{"formula": "am-InGaZnO4", "case": "O atom (bonded to 2 In, 1 Ga and 1 Zn; 3.16 Å from the defect) at interstitial H (charge -1; as H on metal; nearest metals Zn at 1.7 Å, In at 2.1 Å, Zn at 2.9 Å, Ga at 3.0 Å and In at 3.2 Å)", "xc": "DFT (r2SCAN)", "remark": "not checked against measurements; a learned potential made the glass; usually not the lowest form at this charge; includes a lasting rearrangement of the glass; without the cell's charged background, about 0.2 eV higher per unit of positive charge; with the core hole its sign may differ", "initial-state chemical shift of the O 1s binding energy from its mean in the defect-free film [eV]": 0.04, "initial-state O 1s core-level binding energy shift relative to the same atom in the defect-free structure [eV]": 0.17}